Computed values

crystal  space group  system  functional  result
alpha-Ti  -  -  DFT-r2SCAN  electronic DOS in a window of about ±0.4 eV centered on the Fermi energy 1.170 states/eV per atom
Li2TaNbO6  R3  Ta-site Ti (TiTa), 1 in every 4 substituted  DFT-r2SCAN  cell spin magnetic moment 1 μB; highest spin magnetic moment among all atomic sites 0.206 μB